[vdW-DF3-opt2] InAl2C (space group #166) (remark: doubtful: it includes the strain energy of another functional's geometry): E_form = -0.01 eV per atom
[r2SCAN+D3(BJ)] KAlTe2 (space group #66) (remark: doubtful: it includes the strain energy of another functional's geometry): E_form = -0.89 eV per atom
[PET-OMat-S (machine-learned potential)] Nb3Ag (space group #223): E_form = 0.20 eV per atom
[mBEEF] Li2MgSiS4 (space group I-4) (remark: doubtful: it includes the strain energy of another functional's geometry): E_form = -1.36 eV per atom